Q: What does DFT-r2SCAN give for Pd9Sc2Zn (P4/mmm)?
A: The absorption cross section per particle volume (C_abs/V) for a small sphere immersed in water, 400 to 700 nm is 10 μm²/μm³ and the absorption cross section per particle volume (C_abs/V) for a small sphere immersed in water, 700 to 1350 nm is 6.9 μm²/μm³.

Q: What does DFT-r2SCAN give for GaMg8Sn2 (C2/m)?
A: The absorption cross section per particle volume (C_abs/V) for a small sphere immersed in water, 400 to 700 nm is 8.6 μm²/μm³ and the absorption cross section per particle volume (C_abs/V) for a small sphere immersed in water, 700 to 1350 nm is 3.6 μm²/μm³.